First-principles data

hybrid DFT (HSE06) gives the Al_{Si}–As_{Si} pair in α-quartz silicon(IV) oxide (P3221, #154) (minimum-energy configuration at every charge state) (remark: not checked against measurements) a change in formation energy at a hydrostatic volume change of -1.5% (charge 0) of 12 meV, a change in formation energy at a hydrostatic volume change of +1.5% (charge 0) of -10 meV, a change in formation energy at -2% biaxial strain in the (001) plane (charge 0) of 30 meV, a change in formation energy at +2% biaxial strain in the (001) plane (charge 0) of -22 meV, a change in formation energy at -1% strain under uniaxial stress along [100] in the most favourable orientation (charge 0) of -14 meV and a change in formation energy at +1% strain under uniaxial stress along [100] in the most favourable orientation (charge 0) of -22 meV.